Simulation summary

## L12 Fe3Pt [Pm-3m]
PBEsol+DMFT results
largest long-lived d-shell local moment in the paramagnetic state: 1.920 Bohr magnetons
largest instantaneous d-shell magnetic moment: 2.466 Bohr magnetons

## RbMnAs [P4/nmm], neutral V<sub>Rb</sub> defect, 24-atom supercell
PBEsol+DMFT results
largest long-lived d-shell local moment in the paramagnetic state: 3.301 Bohr magnetons
largest instantaneous d-shell magnetic moment: 3.521 Bohr magnetons